According to PET-OMAD-S (machine-learned potential), Sc₃Si₅ (space group P6̄2m, No. 189) has a C44 of 79.27 GPa, a Voigt-Reuss-Hill Poisson ratio ν_VRH of 0.201, a longitudinal wave velocity of the polycrystalline aggregate of 7.599 km s⁻¹, a transverse elastic wave velocity in the polycrystal of 4.648 km s⁻¹ and a Debye temperature ΘD from the average sound velocity of 601.7 K.

According to SevenNet-0 (machine-learned potential), Zr6CO2 (space group P-31m) has a C44 of 5.81 GPa, a Voigt-Reuss-Hill Poisson ratio ν_VRH of 0.441, a longitudinal wave velocity of the polycrystalline aggregate of 5.053 km s⁻¹, a transverse elastic wave velocity in the polycrystal of 1.638 km s⁻¹ and a Debye temperature ΘD from the average sound velocity of 217.7 K.

At the PET-OMat-S (machine-learned potential) level, TaNi₂P₂ (space group P3̄m1, No. 164) shows a C44 of 52.81 GPa, a Voigt-Reuss-Hill Poisson ratio ν_VRH of 0.352, a longitudinal wave velocity of the polycrystalline aggregate of 5.493 km s⁻¹, a transverse elastic wave velocity in the polycrystal of 2.627 km s⁻¹ and a Debye temperature ΘD from the average sound velocity of 368.4 K.

According to PET-OMat-S (machine-learned potential), TaW2MoN4 (space group P-6m2) has a C44 of 231.3 GPa, a Voigt-Reuss-Hill Poisson ratio ν_VRH of 0.251, a longitudinal wave velocity of the polycrystalline aggregate of 6.890 km s⁻¹, a transverse elastic wave velocity in the polycrystal of 3.972 km s⁻¹ and a Debye temperature ΘD from the average sound velocity of 602.0 K.